Calculated properties

tetragonal Hf3Te2 (No. 139), K_{Hf} (13-fold site), site fraction 1/15 by LDA => average DOS within approximately ±0.4 eV of the Fermi level 0.556 states/eV per atom
Hf2Zr2NbN5 (I4mm) by HSE06 (remark: doubtful: it includes the strain energy of another functional's geometry) => E_form -1.66 eV per atom
La2Rh3Ge (P63/mmc) by MACE-MPA-0 (machine-learned potential) => atomic volume 19.4 Å3/atom
monoclinic SnCuPd4 (No. 12), (0 1 0) surface, 17.2 Å slab by r²SCAN => workfunction 4.44 eV